DFT results

According to r²SCAN+U+rVV10, RbBiMnI6 (space group P312) has an electrons per atom (filled shells, Rb 4p) of 6.0, a band centre from the valence band top (filled shells, Rb 4p) of -9.91 eV, an electrons per atom (filled shells, Bi 6s) of 2.0, a band centre from the valence band top (filled shells, Bi 6s) of -10.01 eV, an electrons per atom (filled shells, Bi 6p) of 2.3 and an electrons per atom (filled shells, Mn 3d) of 5.3.
At the r²SCAN+rVV10 level, Y4BiS2 (space group No. 63) shows an electrons per atom (filled shells, S 3p) of 4.6 and a band centre from the Fermi level (filled shells, S 3p) of -5.39 eV.
At the DFT (r2SCAN) level, Ta5VSb2 (space group No. 115) shows an electrons per atom (filled shells, Sb 5p) of 3.4 and a band centre from the Fermi level (filled shells, Sb 5p) of -4.69 eV.
At the DFT (r2SCAN) level, EuPdIn2 (space group No. 63) shows an electrons per atom (filled shells, Eu 5d) of 1.6, a band centre from the Fermi level (filled shells, Eu 5d) of -2.97 eV, an electrons per atom (filled shells, Eu 4f) of 6.9, a band centre from the Fermi level (filled shells, Eu 4f) of -0.33 eV, an electrons per atom (filled shells, Pd 4d) of 9.3 and a band centre from the Fermi level (filled shells, Pd 4d) of -3.28 eV.
At the DFT (r2SCAN) level, CdZnGa4S8 (space group P-4) shows an electrons per atom (filled shells, Ga 4p) of 1.7, an electrons per atom (filled shells, S 3p) of 4.7 and a band centre from the valence band top (filled shells, S 3p) of -2.12 eV.
At the DFT (r2SCAN) level, La3Rh4Si4 (space group No. 71) shows an electrons per atom (filled shells, Si 3p) of 2.8 and a band centre from the Fermi level (filled shells, Si 3p) of -3.21 eV.
At the r²SCAN+rVV10 level, C5H5NICl (space group P-1) shows an electrons per atom (filled shells, C 2p) of 2.6, a band centre from the valence band top (filled shells, C 2p) of -5.93 eV, an electrons per atom (filled shells, H 1s) of 0.6, a band centre from the valence band top (filled shells, H 1s) of -7.04 eV, an electrons per atom (filled shells, N 2p) of 3.1 and a band centre from the valence band top (filled shells, N 2p) of -7.21 eV.
At the r²SCAN+rVV10 level, C24H16CuF6O4 (space group P-1) shows an electrons per atom (filled shells, Cu 3d) of 9.2, a band centre from the valence band top (filled shells, Cu 3d) of -2.36 eV, an electrons per atom (filled shells, H 1s) of 0.7, a band centre from the valence band top (filled shells, H 1s) of -5.66 eV, an electrons per atom (filled shells, C 2p) of 2.6 and a band centre from the valence band top (filled shells, C 2p) of -5.32 eV.
At the DFT (r2SCAN) level, LaPd15Bi4 (space group No. 123) shows an electrons per atom (filled shells, La 5d) of 2.2, a band centre from the Fermi level (filled shells, La 5d) of -3.17 eV, an electrons per atom (filled shells, La 4f) of 0.3, a band centre from the Fermi level (filled shells, La 4f) of -2.57 eV, an electrons per atom (filled shells, Pd 4d) of 9.3 and a band centre from the Fermi level (filled shells, Pd 4d) of -2.88 eV.
According to DFT (r2SCAN), SrPdGa2Ge (space group No. 63) has an electrons per atom (filled shells, Pd 4d) of 9.3, a band centre from the Fermi level (filled shells, Pd 4d) of -3.53 eV, an electrons per atom (filled shells, Ga 4s) of 1.2, a band centre from the Fermi level (filled shells, Ga 4s) of -6.36 eV, an electrons per atom (filled shells, Ga 4p) of 2.2 and a band centre from the Fermi level (filled shells, Ga 4p) of -3.49 eV.
According to DFT (r2SCAN), MgBeS2 (space group No. 8) has an electrons per atom (filled shells, S 3p) of 5.0 and a band centre from the valence band top (filled shells, S 3p) of -2.03 eV.
According to r²SCAN+U, Ba2La2NiTe2O12 (space group No. 148) has an electrons per atom (filled shells, Ba 5p) of 5.9, a band centre from the valence band top (filled shells, Ba 5p) of -10.34 eV, an electrons per atom (filled shells, La 5d) of 1.1, a band centre from the valence band top (filled shells, La 5d) of -2.32 eV, an electrons per atom (filled shells, La 4f) of 0.2 and a band centre from the valence band top (filled shells, La 4f) of -1.38 eV.